Simulation summary

Compound	Space group	System	Method	Calculated min. direct gap [eV]	lab value
rutile TiO2	P42/mnm	(100) surface, 4.6 Å film	DFT-PBEsol	3.317	bulk TiO2 (rutile, P42/mnm): smallest direct gap 3.2 eV
MgHg$_{2}$Te$_{3}$(100) slab	I$\bar{4}$m2, No. 119	9.2 Å thick film	LAK	1.276	-
brizziite (NaSbO$_{3}$)	-	(10$\bar{1}$1) slab, 4.5 Å thick film	PBE+D3(BJ)	2.333	bulk NaSbO3 (ilmenite, R-3): band gap 3.6 eV
wurtzite LiBr	-	-	DFT-HSE06	6.162	LiBr (NaCl structure, Fm-3m): band gap 7.6 eV